ferroelectric t-PbTiO3(001) (P4mm) between (001)-oriented platinum plates with no voltage across them, 17 cation planes thick, ending in PbO, at -2% biaxial strain, fcc Pt strained to fit the film, abrupt single-domain model, planes counted from the interface that the polarization points away from by r2SCAN+rVV10 (remark: not checked against measurements) → mean Bader charge per cation in cation plane 13 1.43 e, mean Bader charge per cation in cation plane 14 2.27 e, mean Bader charge per cation in cation plane 15 1.43 e, mean Bader charge per cation in cation plane 16 2.28 e, mean Bader charge per cation in cation plane 17 1.12 e